{"formula": "Dy4Rh7Ge6", "sg": "Im-3m", "xc": "r2SCAN", "average volume per atom [Å³/atom]": 17.1}
{"formula": "PdV2Te6", "sg": "C2/m", "xc": "r2SCAN+rVV10", "calculated E_gap [eV]": 0.00}
{"formula": "orthorhombic intermetallic NiAuSn₂", "sg": "Pmmn", "xc": "r2SCAN", "real part of the relative permittivity at 633 nm": -11, "Im(ε) at 633 nm": 20}
{"formula": "orthorhombic Ba₃Ta₂O₇ (barium tantalum oxide)", "sg": "Cmmm", "xc": "r2SCAN+rVV10", "minimum tantalum–oxygen bond distance d_min [Å]": 1.93, "minimum barium–oxygen bond distance d_min [Å]": 2.85}